Calculated properties

α-cristobalite SiO$_2$(101) with a single-silanol density of 4.9 nm⁻², band of the O-H stretch of hydrogen-bonded OH bonded to Si (one mode per cell) at the reacting site after the step O-HfCl3* + iPrOH → O-HfCl2(OiPr)* + HCl (earlier: HfCl4 binds at O-H and loses Cl as HCl), lateral cell size 1.6 nm² / rev-vdW-DF2 (remark: such values missed their lab check in r2SCAN+rVV10; the product may have lower forms) / harmonic normal-mode frequency 3419 cm-1
wurtzite GaN (P63mc), Li on Ga's site, charge -2, C3v symmetry, local vibrational mode: the 7th highest of 7, in a phonon gap / r2SCAN meta-GGA (remark: its lab check passed, but had no case like this) / mode frequency (harmonic) 418 cm-1 / ω$_{harm}$ (⁶Li substituted for ⁷Li at the defect Li) 428 cm-1 / harmonic wavenumber after ¹⁴N → ¹⁵N isotope substitution at an N site 2.03 Å from the defect Li atom 415 cm-1
Ge(100)-(2×1), with one H on each dimer atom, band of the antisymmetric N-C stretch of CH3 bonded to N (3 modes per cell) at the reacting site after the step Ge-H* + Hf(NMe2)4 → Ge-Hf(NMe2)3* + HNMe2, 1.3 nm² cell / r²SCAN+rVV10 (remark: the product may have lower forms) / mean harmonic wavenumber weighted by IR intensity 1183 cm-1
hydroxylated hexagonal La2O3(0001), with 10.0 OH per nm², band of the La-O stretch of O bonded to Hf and three La (mixed with the La-O stretch of OH bonded to three La; the lower in wavenumber of 2 such; one mode per cell) at the reacting site after the step O-H* + O-HfCl3* → (O)2HfCl2* + HCl (earlier: HfCl4 binds at O-H and loses Cl as HCl), 1.2 nm² cell / rev-vdW-DF2 (remark: such values missed their lab check in r2SCAN+rVV10; one of several forms of this termination; the product may have lower forms; less sure, as it couples to atoms that were held) / harmonic normal-mode frequency 292 cm-1
H-covered Si(001)-2×1, band of the Ge-B stretch of BH2 bonded to Ge and Si (mixed with the twist of BH2 bonded to Ge and Si; one mode per cell) at the reacting site after the step BH3(g) + H* → BH2* + H2(g) (at a surface Ge atom next to Si), 2.4 nm² cell / GGA-PBEsol (remark: the product may have lower forms) / harmonic normal-mode frequency 615 cm-1
clean Ir(111) surface, band of the Ti-N stretch of N bonded to two C and Ti (one mode per cell) at the reacting site after the step Ti(NMe2)4 → Ti(NMe2)3* + NMe2*, lateral cell size 1.0 nm² / GGA-PBEsol (remark: such values missed their lab check in r2SCAN+rVV10; the product may have lower forms) / harmonic normal-mode frequency 553 cm-1
amorphous InGaZnO$_4$ surface with 6.9 OH groups per nm², band of the bend of OH bonded to two Zn (one mode per cell) at the reacting site after the step O-H* + TiCl4 → O-TiCl3* + HCl, lateral cell size 1.2 nm² / r²SCAN+rVV10 (remark: such values missed their lab check in r2SCAN+rVV10; one small patch, and a learned potential made the glass; the product may have lower forms) / harmonic normal-mode frequency 799 cm-1 / vibrational wavenumber in the harmonic approximation with hydrogen exchanged for deuterium 603 cm-1
hydroxylated monoclinic HfO2(-111), with 2.3 terminal OH and 2.3 bridging OH per nm², gain peak (mostly the O-H stretch of hydrogen-bonded OH bonded to two Hf) in the infrared difference spectrum (after less before, reacting groups only, field normal to the surface, 20 cm-1 line width) of the step OH* + MeSO3H → O3SMe* + H2O, 1.3 nm² cell / r²SCAN+rVV10 (remark: such values missed their lab check in r2SCAN+rVV10; the product may have lower forms) / harmonic normal-mode frequency 3719 cm-1
β-Si3N4(0001) with 6.0 NH2 and 6.0 NH per nm², band of the N-H stretch of hydrogen-bonded NH2 bonded to Si (the higher in wavenumber of 2 such; one mode per cell) at the reacting site before the step N-H* + N-Hf(NH2)3* → (N)2Hf(NH2)2* + NH3 (earlier: HfCl4 binds at N-H and loses Cl as HCl, then NH3 replaces the grafted group's Cl with NH2, releasing HCl (three times)), 1.5 nm² cell / rev-vdW-DF2 (remark: such values missed their lab check in r2SCAN+rVV10) / harmonic normal-mode frequency 3218 cm-1
OH-terminated 4H-SiC(0001) (one OH per surface Si atom), band of the antisymmetric Mo-O stretch of O bonded to Mo (mixed with the Si-O stretch of O bonded to Mo and Si; one mode per cell) at the reacting site after the step O-H* + MoO2Cl2 → O-MoO2Cl* + HCl, lateral cell size 1.0 nm² / GGA-PBEsol (remark: an idealized termination; the product may have lower forms) / harmonic normal-mode frequency 964 cm-1
clean Ru(0001) surface, band of the rock of CH3 bonded to Al (the higher in wavenumber of 2 such; one mode per cell) at the reacting site after the step AlMe2(OiPr) → AlMe(OiPr)* + Me*, lateral cell size 1.0 nm² / r²SCAN+rVV10 (remark: such values missed their lab check in r2SCAN+rVV10; the product may have lower forms) / harmonic normal-mode frequency 663 cm-1 / vibrational wavenumber in the harmonic approximation with hydrogen exchanged for deuterium 532 cm-1
(110) face of zinc-blende ZnS covered with one H$_2$S per outermost zinc atom, with one in three molecules dissociated into SH and H, band of the Mo-O stretch of O bonded to Mo (the higher in wavenumber of 2 such; one mode per cell) at the reacting site after the step S-H* + MoO2Cl2 → S-MoO2Cl* + HCl, lateral cell size 1.2 nm² / GGA-PBEsol (remark: the product may have lower forms) / harmonic normal-mode frequency 994 cm-1